{"formula": "Ta-Mn-Fe compound Ta3Mn2Fe", "sg": "P4/mmm", "xc": "DFT-PBEsol", "mass density [g cm⁻³]": 14.17, "average nearest-neighbor distance [Å]": 2.615, "unit cell dimension a [Å]": 3.030, "unit-cell edge length c [Å]": 9.044, "mean distance between the tantalum site and the 8 closest atoms [Å]": 2.620}
{"formula": "YAgS2", "sg": "P2/m", "xc": "DFT-HSE06", "volume [Å3/atom]": 23.5}
{"formula": "V-Au compound VAu2", "sg": "I4/mmm", "xc": "DFT-HSE06", "remark": "not the ground state", "total magnetic moment per atom [μB/atom]": 0.91}
{"formula": "InAl2P2Sb", "sg": "I-4m2", "case": "at 8 GPa", "xc": "SCAN", "volume [Å3/atom]": 22.6}
{"formula": "RbOsF6", "sg": "R-3m", "case": "on the lattice of CsOsF6", "xc": "vdW-DF-C09", "maximum atom-resolved spin moment [Bohr magnetons]": 2.019}
{"formula": "Ge5Si3", "sg": "R3m", "case": "+2.4% [11-20] uniaxial strain", "xc": "DFT-r2SCAN", "total energy per atom referenced to zero strain [meV atom⁻¹]": 5.727, "uniaxial stress (+ tensile, − compressive) [GPa]": 3.474}
{"formula": "Tl4CdSb4S", "sg": "R3m", "xc": "DFT-HSE06", "theoretical band gap [eV]": 0.00}
{"formula": "half-Heusler FeVSb", "case": "+1% [001] uniaxial strain", "xc": "DFT-PBEsol", "total energy per atom referenced to zero strain [meV atom⁻¹]": 1.171, "uniaxial stress (+ tensile, − compressive) [GPa]": 2.434}